Calculated properties

ordered BeS<sub>0.5</sub>Se<sub>0.5</sub> [P-4m2], external pressure of 2 GPa by GGA-PBEsol (remark: without LO-TO splitting) => highest phonon wavenumber at q = 0 (without LO–TO splitting) 647 cm^-1
CdIn2SnO6 [R3], +3% uniaxial strain along [1-100] by r²SCAN+D3(BJ) => cell volume per atom 12.8 Å³ per atom
Rb2KTeF [P4/mmm, #123] by SevenNet-l3i5 (machine-learned potential) => ΔH<sub>f</sub> -1.69 eV per atom
AlB4N5 [R3m] by GGA-PBEsol => n<sub>e</sub> − n<sub>o</sub> 0.011
CsHgBiBr<sub>3</sub>Cl<sub>3</sub> [P1] by SOGGA => one-third of the trace of the high-frequency dielectric tensor 3.306, isotropically averaged refractive index n(λ → ∞) 1.818
ZrAu<sub>2</sub>Zn intermetallic [Fm-3m] by optB88-vdW => cell volume per atom 18.2 Å³ per atom
Ta<sub>3</sub>Ru<sub>2</sub>In<sub>3</sub> intermetallic [P-62m] by GGA-PBEsol => bulk modulus K 179 GPa
Cd<sub>3</sub>SnS<sub>2</sub>Se<sub>2</sub> [Cmmm] by PET-MAD-S 1.6 (machine-learned potential) (remark: without LO-TO splitting) => highest phonon wavenumber at q = 0 (without LO–TO splitting) 216 cm^-1
CaAg<sub>4</sub>P<sub>2</sub> (calcium silver phosphide) [Cmmm], -0.8% equibiaxial strain in (001) by r²SCAN => a 4.104 Å, unit cell dimension b 14.96 Å, c-axis length 4.157 Å, crystal density 6.941 g/cc, average nearest-neighbor distance ⟨d<sub>NN</sub>⟩ 2.572 Å, minimum first-shell coordination distance d<sub>min</sub> of Ag 2.593 Å
LaTiNO2 [I212121] by PBEsol+DMFT => calculated electronic band gap 2.00 eV
Ag<sub>2</sub>CdGeTe<sub>2</sub>Se<sub>2</sub> [C2] by r²SCAN => minimum first-shell coordination distance d<sub>min</sub> of Ag 2.630 Å, longest Ag–X distance (X = first-shell neighbor) 2.783 Å
Mo<sub>3</sub>Rh intermetallic [Pm-3n] by SevenNet-0 (machine-learned potential) => frequency of the lowest Γ-point optical mode (negative values denote imaginary frequencies) 93.29 cm^-1
rock salt BaO [Fm-3m] by DFT-LDA => cell volume per atom 20.1 Å³ per atom
MgNiO<sub>2</sub> (magnesium nickel oxide) [I4<sub>1</sub>/amd], -1% equibiaxial strain in (001) by PBEsol+DMFT (remark: not the ground state) => calculated electronic band gap 4.87 eV
MgBeSe<sub>2</sub> (magnesium beryllium selenide) [Cm] by mBEEF => hole effective mass (harmonic mean over directions) 0.561 m_0
CuPdNi<sub>2</sub>Ge<sub>2</sub> (copper palladium nickel germanide) [P4mm] by DFT-LDA => cell volume per atom 12.9 Å³ per atom
SrZnSeO<sub>5</sub> [C2/c], at the lattice parameters of SrZnTeO<sub>5</sub> by HISS => frequency of the lowest Γ-point optical mode (negative values denote imaginary frequencies) -261.3 cm^-1
AuCu<sub>2</sub>VSe<sub>4</sub> (gold copper vanadium selenide) [P-42m] by r²SCAN (remark: without LO-TO splitting) => highest phonon wavenumber at q = 0 (without LO–TO splitting) 331 cm^-1
Cu<sub>2</sub>Ir intermetallic [Cmcm] by GGA-PBEsol => polycrystalline P-wave velocity 4.634 km s⁻¹, aggregate shear-wave velocity V<sub>S</sub> 2.155 km s⁻¹, θ<sub>D</sub> from the mean sound velocity 311.7 K
CaMgSn<sub>2</sub>O<sub>6</sub> (calcium magnesium tin oxide) [Imm2] by MGGAC => m<sub>e</sub>* 0.33 m_0
ordered Sn<sub>0.5</sub>Ge<sub>0.2</sub>Si<sub>0.3</sub> [R3m], external pressure of 3 GPa by r²SCAN => mean density of states in a window of roughly ±0.2 eV centred on E<sub>F</sub> 0.129 states/eV per atom
Ga<sub>2</sub>PbBr<sub>6</sub> (gallium lead bromide) [R3] by DFT-LDA => ΔH<sub>f</sub> -1.10 eV per atom
TiHfCAs [P6<sub>3</sub>mc] by GGA-PBEsol => single-crystal elastic constant C33 300.5 GPa, single-crystal elastic constant C44 155.5 GPa, polycrystalline Poisson's ratio ν (Hill average) 0.303, polycrystalline P-wave velocity 5.591 km s⁻¹, aggregate shear-wave velocity V<sub>S</sub> 2.972 km s⁻¹, θ<sub>D</sub> from the mean sound velocity 408.4 K
AlZn2KS4 [I-42m, #121] by GGA-PBEsol => frequency of the lowest Γ-point optical mode (negative values denote imaginary frequencies) 70.21 cm^-1, one-third of the trace of the high-frequency dielectric tensor 5.441, isotropically averaged refractive index n(λ → ∞) 2.333, n<sub>e</sub> − n<sub>o</sub> -0.164